Simulation summary

* CaZn4O5 (C2/m): DFT-HSE06 V/N 10.5 A^3/atom
* Zr8AgAuIn2 (C2/m): optB88-vdW density of states within about 0.4 eV of the Fermi energy 0.960 states/eV per atom